TaVCo₂ [No. 123]; PBE; theoretical band gap E_g 0.00 eV
Ag₅CuSn₂ [No. 25], under uniaxial strain of +1% in the [010] direction, other dimensions fixed; r²SCAN; theoretical band gap E_g 0.00 eV
TiMoGe₂Si₂ [No. 5], (100) in-plane biaxial strain of +1.2%; r2SCAN+rVV10; theoretical band gap E_g 0.00 eV
ZrMo₃Te₈ [No. 6], uniaxial [001] strain of -1.2%; vdW-DF-C09; theoretical band gap E_g 0.00 eV
Cd₃HgTe₄ [No. 156]; PBE; theoretical band gap E_g 0.25 eV; vs measured: Cd0.75Hg0.25Te (alloy, F-43m): optical gap = 1.15 eV (film, electrodeposited as x = 0.72, annealed at 300 C with Hg loss, optical absorption)
GaAlPSb [No. 156]; HSE06@PBE; theoretical band gap E_g 0.95 eV
InCo3BiS2 [R-3m]; PBEsol; theoretical band gap E_g 0.00 eV
TaMo [Pm-3m], +1.5% biaxial strain in the (111) plane, other dimensions held; vdW-DF-cx; theoretical band gap E_g 0.00 eV
CuCr2Se4 [Fd-3m]; PBE; theoretical band gap E_g 0.00 eV; vs measured: band gap = 0 eV (spinel, metallic, no gap)
KLiNb₂O₆ [No. 155], at p = 12 GPa; PBEsol; theoretical band gap E_g 2.09 eV
BaMg₂Bi₂ [No. 164], cell parameters taken from SrMg₂Bi₂; PBEsol; theoretical band gap E_g 0.56 eV
lead(II) metasilicate [No. 221], (111) in-plane biaxial strain of -1.6%; HSE06@PBE; theoretical band gap E_g 2.70 eV